First-principles data

We ran optB86b-vdW on ZnBeSi2N4 (space group Pc) and found that its magnetic moment is 0.0 Bohr magnetons per atom.

When 1T-NiTe2 (orbitals: Ni Te) is calculated with r2SCAN+rVV10, the single-layer E_vac − E_VBM (E_vac − E_F for a metal) is 4.60 eV, the ΔE_vac across an isolated layer is 0.00 eV, the calculated bandgap difference ΔE_g (isolated layer minus bulk crystal) is 0.00 eV, the areal magnetization of an isolated monolayer is 0 μB per nm² and the exfoliation energy (E_exf) is 36.0 meV/Å^2.

When Sc5Hf5Ge6 (space group Amm2) is calculated with r2SCAN+rVV10, the bulk elastic modulus is 118 GPa.

We ran G₀W₀@r2SCAN (with r2SCAN's spin-orbit coupling added) on BaSrTi2O6 (space group P4/mmm) and found that its calculated E_g^dir (G0W0+SOC) is 3.68 eV and its calculated difference between the direct and fundamental band gaps (G0W0+SOC) is 0.24 eV.